Simulation summary

At the r2SCAN level, a thin (001)-oriented layer of AuBiTe (~10 Å thick, indexed on the ordered crystal's axes, outermost Bi replaced by In) shows an electron affinity of 4.65 eV. According to HSE06, a lithium atom occupying a zinc lattice site in Cu<sub>6</sub>Zn (space group #148) (on 1 of 4 sublattice sites) has a density of states within about 0.4 eV of the Fermi energy of 0.235 states/eV per atom. At the EAM (force field) level, a (110)-oriented surface of CuMoTi<sub>2</sub> (space group #225) (6.5-Å-thick slab) shows an E<sub>surf</sub> of 1.59 J/m². At the MS-PBEl level, a nanosheet of MoSTe (space group #59) (1 monolayer) shows an electron affinity of 3.81 eV. According to r2SCAN, a neutral S vacancy in HfZrCS (space group P-3m1) (32-atom cell) has a mean outward displacement of first-shell atoms from the defect site of 0.000 Å and a largest host-atom relaxation distance of 0.027 Å. According to r2SCAN, Ca<sub>4</sub>Eu<sub>2</sub>Pb<sub>5</sub>Sn<sub>3</sub> (space group #5) has a volume per atom of 32.4 Å³ per atom. According to HSE06, BaFeNa<sub>2</sub>O<sub>8</sub>V<sub>2</sub> (space group #164) has a magnetic moment of 0.29 μ_B/atom. At the HISS level, C<sub>2</sub>InSSc<sub>4</sub> (space group #187) shows a density of states within about 0.4 eV of the Fermi energy of 0.127 states/eV per atom. According to r2SCAN+D3(BJ)-ATM, a (10-10)-oriented surface of TaAs (tantalum arsenide) (space group #194) (11.6-Å-thick slab) has a density of states within about 0.2 eV of the Fermi energy of 0.555 states/eV per atom. At the rVV10 level, a sheet of GaSF (space group Pnnm) (2 layers) shows an electron affinity of 5.37 eV. According to r2SCAN, Pd3C (space group P6322) has a bulk modulus K of 193 GPa. According to r2SCAN, a phosphorus atom occupying an aluminum lattice site in chalcopyrite copper aluminum sulfide (on 1 of 8 sublattice sites) has a ΔE<sub>sub</sub> of 4.50 eV. At the r2SCAN level, Zr substituting for Ti (site 2 of 2) in HfTi4NbN6 (space group P4/mmm) (1 in 16) shows a density of states within about 0.4 eV of the Fermi energy of 0.403 states/eV per atom. At the r2SCAN level, ordered Al<sub>1.5</sub>Ga<sub>0.5</sub>GeO<sub>5</sub> (space group #8) shows a volume per atom of 10.1 Å³ per atom. At the PBEsol level, a neutral Hf vacancy in HfPt7 (space group C2/m) (32-atom cell) shows a density of states within about 0.4 eV of the Fermi energy of 0.916 states/eV per atom. According to r2SCAN, a neutral Ge-on-Sn antisite in Cd4SnGeO8 (space group F-43m) (56-atom cell) has a mean outward displacement of first-shell atoms from the defect site of -0.181 Å and a largest host-atom relaxation distance of 0.181 Å. At the PBE0 level, a neutral aluminum-on-indium antisite in ordered In<sub>0.2</sub>Al<sub>0.8</sub>P (space group #119) (supercell size: 50 atoms) shows a calculated largest E<sub>g</sub> near the Fermi energy of 2.926 eV and a calculated E<sub>LUMO</sub> − E<sub>HOMO</sub> of 2.926 eV. At the HSE06 level, Cr substituting for Mn in Na2MnTeO6 (space group R3) (1 in 4) (remark: doubtful) shows a calculated largest E<sub>g</sub> near the Fermi energy of 2.563 eV. At the GW (G0W0 from r2SCAN) level, N substituting for O (site 3 of 9) in K3TaNb2O9 (space group Pm) (1 in 18) shows a calculated largest E<sub>g</sub> near the Fermi energy of 0.973 eV and a calculated E<sub>LUMO</sub> − E<sub>HOMO</sub> of 0.973 eV. According to vdW-DF3-opt1, a (100)-oriented surface of As<sub>2</sub>BaNiZn (space group #119) (4.1-Å-thick slab) has a vacuum work function of 4.36 eV. At the r2SCAN level, a cadmium atom occupying an aluminum lattice site in β-aluminium titanate (on 1 of 12 sublattice sites) shows a ΔE<sub>sub</sub> of 7.91 eV. According to PET-OMat-S (machine-learned potential), scheelite-type thulium vanadate has a lowest optical phonon frequency at Γ (imaginary shown as negative) of 107.6 cm^-1. According to r2SCAN, a (100)-oriented surface of AgCu<sub>2</sub>Pt (space group #139) (8.0-Å-thick slab) has an E<sub>surf</sub> of 1.54 J/m². According to HISS, a (100)-oriented surface of Fe<sub>2</sub>Ge<sub>2</sub>Y (space group #139) (5.9-Å-thick slab) (remark: doubtful) has a vacuum work function of 4.22 eV.